Calculations on Ga2In2Au7 in C2/m with GGA-PBEsol yield a unit cell dimension b of 8.864 Å, a c lattice constant of 4.218 Å, a ρ_calc of 13.60 g cm⁻³, a mean nearest-neighbour (NN) spacing of 2.624 Å, a ∠(a, c) of the conventional cell of 108.4 degrees and a mean interatomic distance between indium and its 8 nearest neighbouring atoms of 2.870 Å.
Calculations on Ga2TiZr5C2 in Amm2 with HISS yield a calculated band gap of 0.0 eV.